DFT results

At the r²SCAN level, Pb-doped Σ9 (221)[1-10] symmetric tilt grain boundary of fcc Au (solute on the Au site 0.6 Å away from the interface plane, boundary area of 0.77 nm² per solute atom) (remark: this method missed its lab check) shows a segregation energy relative to a substitutional site in bulk Au (negative = favorable segregation) of -0.32 eV.